When the S–Zr pair (neutral atoms, isolated) (lowest-energy electronic state found) is calculated with scalar-relativistic r2SCAN, the energy of the next electron configuration found above the lowest at 0.2 Å separation is 0.35 eV, the energy of the next electron configuration found above the lowest at 0.25 Å separation is 0.18 eV, the energy of the next electron configuration found above the lowest at 0.3 Å separation is 0.06 eV, the energy of the next electron configuration found above the lowest at 0.35 Å separation is 0.06 eV, the energy of the next electron configuration found above the lowest at 0.4 Å separation is 0.71 eV and the energy of the next electron configuration found above the lowest at 0.9 Å separation is 0.99 eV. We ran scalar-relativistic r2SCAN on the Na–Zr pair (neutral atoms, isolated) (lowest-energy electronic state found) and found that its energy of the next electron configuration found above the lowest at 2 Å separation is 0.66 eV, its energy of the next electron configuration found above the lowest at 2.2 Å separation is 0.41 eV, its energy of the next electron configuration found above the lowest at 2.4 Å separation is 0.23 eV, its energy of the next electron configuration found above the lowest at 2.6 Å separation is 0.11 eV and its energy of the next electron configuration found above the lowest at 2.8 Å separation is 0.04 eV. When an isolated pair of neutral Mn and Sr atoms (lowest electronic state found) is calculated with scalar-relativistic r2SCAN, the energy of the next electron configuration found above the lowest at 0.3 Å separation is 0.57 eV, the energy of the next electron configuration found above the lowest at 0.35 Å separation is 0.07 eV, the energy of the next electron configuration found above the lowest at 0.5 Å separation is 0.97 eV, the energy of the next electron configuration found above the lowest at 1 Å separation is 0.38 eV, the energy of the next electron configuration found above the lowest at 1.1 Å separation is 0.43 eV and the energy of the next electron configuration found above the lowest at 1.2 Å separation is 0.91 eV. When an isolated pair of neutral Mo and I atoms (lowest electronic state found) is calculated with scalar-relativistic r2SCAN, the energy of the next electron configuration found above the lowest at 0.4 Å separation is 0.15 eV, the energy of the next electron configuration found above the lowest at 0.5 Å separation is 0.20 eV, the energy of the next electron configuration found above the lowest at 0.6 Å separation is 0.73 eV, the energy of the next electron configuration found above the lowest at 0.8 Å separation is 0.59 eV, the energy of the next electron configuration found above the lowest at 1.2 Å separation is 0.17 eV and the energy of the next electron configuration found above the lowest at 1.3 Å separation is 0.25 eV. We ran scalar-relativistic r2SCAN on an isolated pair of neutral Xe and Hf atoms (lowest electronic state found) and found that its energy of the next electron configuration found above the lowest at 1.5 Å separation is 0.41 eV, its energy of the next electron configuration found above the lowest at 1.6 Å separation is 0.35 eV, its energy of the next electron configuration found above the lowest at 1.8 Å separation is 0.07 eV, its energy of the next electron configuration found above the lowest at 2 Å separation is 0.05 eV, its energy of the next electron configuration found above the lowest at 2.2 Å separation is 0.04 eV and its energy of the next electron configuration found above the lowest at 2.6 Å separation is 0.05 eV. We ran scalar-relativistic r2SCAN on an isolated pair of neutral V and As atoms (lowest electronic state found) and found that its energy of the next electron configuration found above the lowest at 0.9 Å separation is 0.81 eV, its energy of the next electron configuration found above the lowest at 1 Å separation is 0.27 eV, its energy of the next electron configuration found above the lowest at 1.1 Å separation is 0.22 eV, its energy of the next electron configuration found above the lowest at 1.2 Å separation is 0.62 eV, its energy of the next electron configuration found above the lowest at 1.4 Å separation is 0.67 eV and its energy of the next electron configuration found above the lowest at 1.5 Å separation is 0.20 eV. We ran scalar-relativistic r2SCAN on a pair of neutral B atoms in vacuum (lowest-energy electronic state found) and found that its energy of the next electron configuration found above the lowest at 0.9 Å separation is 0.58 eV, its energy of the next electron configuration found above the lowest at 1 Å separation is 0.06 eV and its energy of the next electron configuration found above the lowest at 1.1 Å separation is 0.74 eV. We ran scalar-relativistic r2SCAN on the Li–Ti pair (neutral atoms, isolated) (lowest-energy electronic state found) and found that its energy of the next electron configuration found above the lowest at 0.8 Å separation is 0.77 eV, its energy of the next electron configuration found above the lowest at 0.9 Å separation is 0.37 eV, its energy of the next electron configuration found above the lowest at 1 Å separation is 0.06 eV, its energy of the next electron configuration found above the lowest at 1.1 Å separation is 0.16 eV, its energy of the next electron configuration found above the lowest at 1.2 Å separation is 0.33 eV and its energy of the next electron configuration found above the lowest at 1.3 Å separation is 0.45 eV. We ran scalar-relativistic r2SCAN on the F–Os pair (neutral atoms, isolated) (lowest-energy electronic state found) and found that its energy of the next electron configuration found above the lowest at 1.6 Å separation is 0.72 eV. We ran scalar-relativistic r2SCAN on the P–Ni pair (neutral atoms, isolated) (lowest-energy electronic state found) and found that its energy of the next electron configuration found above the lowest at 1.3 Å separation is 0.23 eV, its energy of the next electron configuration found above the lowest at 1.4 Å separation is 0.02 eV, its energy of the next electron configuration found above the lowest at 1.5 Å separation is 0.17 eV, its energy of the next electron configuration found above the lowest at 1.6 Å separation is 0.24 eV and its energy of the next electron configuration found above the lowest at 1.8 Å separation is 0.16 eV. When an isolated pair of neutral K and Ir atoms (lowest electronic state found) is calculated with scalar-relativistic r2SCAN, the energy of the next electron configuration found above the lowest at 0.4 Å separation is 0.99 eV, the energy of the next electron configuration found above the lowest at 1.8 Å separation is 0.33 eV, the energy of the next electron configuration found above the lowest at 2 Å separation is 0.71 eV and the energy of the next electron configuration found above the lowest at 2.2 Å separation is 0.64 eV. When the Mg–Tc pair (neutral atoms, isolated) (lowest-energy electronic state found) is calculated with scalar-relativistic r2SCAN, the energy of the next electron configuration found above the lowest at 2.2 Å separation is 0.07 eV and the energy of the next electron configuration found above the lowest at 2.4 Å separation is 0.37 eV. When the Mg–Cs pair (neutral atoms, isolated) (lowest-energy electronic state found) is calculated with scalar-relativistic r2SCAN, the energy of the next electron configuration found above the lowest at 1.2 Å separation is 0.20 eV, the energy of the next electron configuration found above the lowest at 1.3 Å separation is 0.40 eV, the energy of the next electron configuration found above the lowest at 1.4 Å separation is 0.46 eV, the energy of the next electron configuration found above the lowest at 1.5 Å separation is 0.45 eV, the energy of the next electron configuration found above the lowest at 1.6 Å separation is 0.42 eV and the energy of the next electron configuration found above the lowest at 1.8 Å separation is 0.37 eV. When the Sc–Hg pair (neutral atoms, isolated) (lowest-energy electronic state found) is calculated with scalar-relativistic r2SCAN, the energy of the next electron configuration found above the lowest at 0.8 Å separation is 0.18 eV, the energy of the next electron configuration found above the lowest at 0.9 Å separation is 0.56 eV, the energy of the next electron configuration found above the lowest at 1.2 Å separation is 0.36 eV, the energy of the next electron configuration found above the lowest at 1.3 Å separation is 0.34 eV, the energy of the next electron configuration found above the lowest at 1.4 Å separation is 0.32 eV and the energy of the next electron configuration found above the lowest at 1.5 Å separation is 0.04 eV. When the P–Cl pair (neutral atoms, isolated) (lowest-energy electronic state found) is calculated with scalar-relativistic r2SCAN, the energy of the next electron configuration found above the lowest at 0.15 Å separation is 0.19 eV, the energy of the next electron configuration found above the lowest at 0.4 Å separation is 0.31 eV, the energy of the next electron configuration found above the lowest at 0.5 Å separation is 0.98 eV, the energy of the next electron configuration found above the lowest at 0.6 Å separation is 0.84 eV, the energy of the next electron configuration found above the lowest at 0.7 Å separation is 0.71 eV and the energy of the next electron configuration found above the lowest at 0.8 Å separation is 0.08 eV. We ran scalar-relativistic r2SCAN on the Mn–Zn pair (neutral atoms, isolated) (lowest-energy electronic state found) and found that its energy of the next electron configuration found above the lowest at 1.4 Å separation is 0.23 eV, its energy of the next electron configuration found above the lowest at 1.5 Å separation is 0.01 eV, its energy of the next electron configuration found above the lowest at 1.6 Å separation is 0.23 eV, its energy of the next electron configuration found above the lowest at 1.8 Å separation is 0.65 eV, its energy of the next electron configuration found above the lowest at 2 Å separation is 0.41 eV and its energy of the next electron configuration found above the lowest at 2.2 Å separation is 0.15 eV.